DFT results

β-SiC, diffusion of the S_Si-V_Si complex, path: the lowest for long-range travel, charge 0 by r2SCAN (remark: a rival form or path lies close; not checked against measurements) => diffusion barrier at -1.5% volume change under isotropic (hydrostatic) strain 4.636 eV, diffusion barrier at +1.5% volume change under isotropic (hydrostatic) strain 4.583 eV, activation energy for migration in the most favorable orientation, (001) biaxial strain of -2% 4.230 eV, activation energy for migration in the most favorable orientation, (001) biaxial strain of +2% 4.378 eV, lowest migration barrier over all orientations with uniaxial stress along [110] giving -1% strain 4.483 eV, lowest migration barrier over all orientations with uniaxial stress along [110] giving +1% strain 4.555 eV
cubic Sc2O3 [Ia-3], Be migration by the interstitial mechanism, path: the lowest for long-range travel, charge +2 by r2SCAN (remark: not checked against measurements) => diffusion barrier at -1.5% volume change under isotropic (hydrostatic) strain 1.557 eV, diffusion barrier at +1.5% volume change under isotropic (hydrostatic) strain 1.737 eV, activation energy for migration in the most favorable orientation, (001) biaxial strain of -2% 1.442 eV, lowest migration barrier over all orientations with uniaxial stress along [110] giving -1% strain 1.568 eV, lowest migration barrier over all orientations with uniaxial stress along [110] giving +1% strain 1.664 eV